Calculated properties

Formula	Symmetry	Case	lab value	Functional	Result
FePd6Bi	Fm-3m	(111) surface	-	r2SCAN	γ_surf 1.2 J/m^2
cubic Sn3Np	Pm-3m, no. 221	-	ordered moment = 0.3 μB (AuCu3 type, for Np, Mössbauer resonance)	r2SCAN	maximum magnetic moment on an individual atom 3.84 Bohr magnetons; magnetisation μ0M 0.00 T; unsigned degree of spin polarisation at EF 0.00 %; magnetic energy difference ΔE = E_other − EFM (lowest-energy other order) -125 meV per magnetic atom
cubic RhAsTe	P213, no. 198	-	-	r²SCAN+rVV10	magnetic moment 0.0 μB/atom
La8Ir24Al15Ge	Cmm2	-	-	r2SCAN	V/N 18 A^3/atom